First-principles data

The (101) surface of LaFe2Ge2 (I4/mmm) (ending in half a plane of La over Fe) was studied in r2SCAN meta-GGA, where its outward shift δz of outer La atoms with respect to mid-slab equals -0.20 angstrom.